DFT results

Ge4SSe3 in Pm, -1% uniaxial strain along [010] by rev-vdW-DF2 -> volume 22.9 Å³/atom